First-principles data

compound & case & method & remark & result \\
\hline
bare WC(0001), ending in W & ordered monolayer of the thiol C8H18S (R-SH → RS* + ½ H2, R = octyl) & rev-vdW-DF2 & not checked against measurements; a small difference, which magnifies errors & ΔE per added molecule (3.90 → 4.55 molecules/nm², ΔE < 0 favorable) -2.6 eV; ΔE per added molecule (4.55 → 5.47 molecules/nm², ΔE < 0 favorable) -1.1 eV \\
bare Al(111) & ordered monolayer of the thiol C10H5F17S (R-SH → RS* + ½ H2, R = 1H,1H,2H,2H-perfluorodecyl) & r²SCAN+rVV10 on rev-vdW-DF2 geometries & not checked against measurements; a thicker slab binds a little more weakly; a small difference, which magnifies errors & ΔE per added molecule (2.42 → 2.90 molecules/nm², ΔE < 0 favorable) -1.7 eV; ΔE per added molecule (2.90 → 3.63 molecules/nm², ΔE < 0 favorable) -2.2 eV \\
bare (100) surface of MgO & ordered monolayer of the phosphonic acid C12H27O3P (R-PO(OH)2 → RPO3H* + H*, R = dodecyl, H* on a surface anion) & r²SCAN+rVV10 on rev-vdW-DF2 geometries & not checked against measurements; a small difference, which magnifies errors; at one density or more, protons moved, so the layer isn't quite the equation's product; at one density or more, the molecules pull a cation off the surface, and may etch it & ΔE per added molecule (3.79 → 4.55 molecules/nm², ΔE < 0 favorable) -5.8 eV \\
adsorbate-free rutile-type SnO2(110) & ordered monolayer of the thiol C12H23F3S (R-SH → RS* + H*, R = 12,12,12-trifluorododecyl, H* on a surface anion) & optB88-vdW on rev-vdW-DF2 geometries & not checked against measurements; sensitive to the slab's thickness; a small difference, which magnifies errors & ΔE per added molecule (2.33 → 3.11 molecules/nm², ΔE < 0 favorable) -2.8 eV; ΔE per added molecule (3.11 → 4.66 molecules/nm², ΔE < 0 favorable) -1.2 eV \\
bare rutile TiO2(110) & ordered monolayer of the thiol C6HF5S (R-SH → RS* + H*, R = pentafluorophenyl, H* on a surface anion) & r²SCAN+rVV10 on rev-vdW-DF2 geometries & not checked against measurements; sensitive to the slab's thickness; a small difference, which magnifies errors; at one density or more, not every molecule is bonded to the surface; at one density or more, protons moved, so the layer isn't quite the equation's product & ΔE per added molecule (2.61 → 3.49 molecules/nm², ΔE < 0 favorable) -0.9 eV \\
bare (10-10) surface of AlN & ordered monolayer of the amine C12H27N (R-NH2 → RNH2*, R = dodecyl) & rev-vdW-DF2 & not checked against measurements; a small difference, which magnifies errors; at one density or more, protons moved, so the layer isn't quite the equation's product & ΔE per added molecule (2.59 → 3.24 molecules/nm², ΔE < 0 favorable) -3.2 eV; ΔE per added molecule (3.24 → 4.32 molecules/nm², ΔE < 0 favorable) -3.0 eV \\
bare (100) surface of ZrN & ordered monolayer of the phosphonic acid C18H39O3P (R-PO(OH)2 → RPO3H* + ½ H2, R = octadecyl) & BEEF-vdW on rev-vdW-DF2 geometries & not checked against measurements; a small difference, which magnifies errors & ΔE per added molecule (3.18 → 3.82 molecules/nm², ΔE < 0 favorable) -4.3 eV; ΔE per added molecule (3.82 → 4.77 molecules/nm², ΔE < 0 favorable) -5.0 eV \\
bare (110) surface of NiAl & ordered monolayer of the sulfonic acid C4H10O3S (R-SO3H → RSO3* + ½ H2, R = butyl) & optB88-vdW on rev-vdW-DF2 geometries & not checked against measurements; a small difference, which magnifies errors & ΔE per added molecule (3.46 → 4.33 molecules/nm², ΔE < 0 favorable) -2.3 eV \\
(111) face of bare palladium & ordered monolayer of the thiol C6H6S (R-SH → RS* + ½ H2, R = phenyl) & rev-vdW-DF2 & not checked against measurements; r2SCAN+rVV10's magnetism here may be an artefact; a small difference, which magnifies errors & ΔE per added molecule (3.81 → 4.36 molecules/nm², ΔE < 0 favorable) -0.9 eV; ΔE per added molecule (4.36 → 5.09 molecules/nm², ΔE < 0 favorable) -0.9 eV \\
bare (10-10) surface of GaN & ordered monolayer of the thiol C11H25NS (R-SH → RS* + H*, R = 11-aminoundecyl, H* on a surface anion) & rev-vdW-DF2 & not checked against measurements; a small difference, which magnifies errors & ΔE per added molecule (2.43 → 3.04 molecules/nm², ΔE < 0 favorable) -3.9 eV; ΔE per added molecule (3.04 → 4.06 molecules/nm², ΔE < 0 favorable) -3.8 eV \\
bare Ta(110) & ordered monolayer of the carboxylic acid C7H6O2 (R-COOH → RCOO* + ½ H2, R = phenyl) & r²SCAN+rVV10 on rev-vdW-DF2 geometries & not checked against measurements; a small difference, which magnifies errors; at one density or more, a carboxylate has bent over, and binds through its carbon too & ΔE per added molecule (3.72 → 4.35 molecules/nm², ΔE < 0 favorable) -3.6 eV; ΔE per added molecule (4.35 → 5.21 molecules/nm², ΔE < 0 favorable) -1.2 eV \\